Relaxed structures from a DFT study of a free-standing 3.11 nm thick (10-10) film of Re (P63/mmc); 26 atomic layers, both faces Re-terminated and cut 0.80 Å above the next layer

They can include metastable forms, forms that only their symmetry keeps from distorting, and reference structures, such as a clean host or a free molecule. Many lattices were held, and may come from another functional.

A film (26 Re atoms), relaxed in PBEsol:
26
Lattice="2.7583 0 0 0 4.462 0 0 0 44.5" pbc="T T F"
Re 1.379 3.346 7.715
Re 0 1.115 8.38
Re 0 3.346 9.961
Re 1.379 1.115 10.738
Re 1.379 3.346 12.346
Re 0 1.115 13.128
Re 0 3.346 14.723
Re 1.379 1.115 15.51
Re 1.379 3.346 17.098
Re 0 1.115 17.886
Re 0 3.346 19.479
Re 1.379 1.115 20.266
Re 1.379 3.346 21.857
Re 0 1.115 22.643
Re 0 3.346 24.234
Re 1.379 1.115 25.021
Re 1.379 3.346 26.614
Re 0 1.115 27.402
Re 0 3.346 28.99
Re 1.379 1.115 29.777
Re 1.379 3.346 31.372
Re 0 1.115 32.154
Re 0 3.346 33.762
Re 1.379 1.115 34.539
Re 1.379 3.346 36.12
Re 0 1.115 36.785

A film (26 Re atoms), relaxed in r2SCAN:
26
Lattice="2.7583 0 0 0 4.462 0 0 0 44.5" pbc="T T F"
Re 1.379 3.346 7.641
Re 0 1.115 8.31
Re 0 3.346 9.897
Re 1.379 1.115 10.682
Re 1.379 3.346 12.298
Re 0 1.115 13.089
Re 0 3.346 14.687
Re 1.379 1.115 15.482
Re 1.379 3.346 17.073
Re 0 1.115 17.869
Re 0 3.346 19.464
Re 1.379 1.115 20.26
Re 1.379 3.346 21.852
Re 0 1.115 22.648
Re 0 3.346 24.24
Re 1.379 1.115 25.036
Re 1.379 3.346 26.631
Re 0 1.115 27.427
Re 0 3.346 29.018
Re 1.379 1.115 29.813
Re 1.379 3.346 31.411
Re 0 1.115 32.202
Re 0 3.346 33.818
Re 1.379 1.115 34.603
Re 1.379 3.346 36.19
Re 0 1.115 36.859
